First-principles data

solid Mg(C8H20N2)(hfac)2 (C8H20N2 has SMILES CCN(CC)CCN(C)C), molecular crystal, space group P21/c, 4 formula units per primitive cell, an ordered model of a disordered crystal
functional: rev-vdW-DF2
remark: this method missed its lab check on differences between like compounds
zero-point contribution to ΔH_sub: -2.0 kJ/mol